r²SCAN+U+rVV10 predicts that CsMoTcO7 [#31] has a K0 of 37 GPa.

r²SCAN+rVV10 predicts that Al3SbTe6 [#163] has a K0 of 11 GPa.

r2SCAN gives BaSr3Ge2 [#11] a K0 of 29 GPa.

r2SCAN gives NaLiTlMgSbSe4 [#160] a K0 of 36 GPa.

r2SCAN gives MoMnP [#189] a K0 of 198 GPa.

r2SCAN predicts that ZrGeSi [#43] has a K0 of 127 GPa.

r2SCAN predicts that YB2C [#55] has a K0 of 185 GPa.

r2SCAN predicts that Sc4SbS2 [#63] has a K0 of 91 GPa.